{"formula": "Ba-doped, O-deficient tetragonal HfO2 (P42/nmc) with Ba on 3.12% of cation sites and compensating vacancies on 1.56% of O sites", "case": "in-plane cell vectors of the polar phase's (111) plane scaled by +2% biaxial strain, own orientation of lowest energy, one special quasi-random Hf31BaO63 cell", "xc": "r2SCAN+rVV10", "remark": "the tetragonal cell is distorted, and is tetragonal only on average", "average transverse effective charge Z*_T of Ba [e]": 2.78, "average transverse effective charge Z*_T of Hf [e]": 5.22, "average transverse effective charge Z*_T of O [e]": -2.61}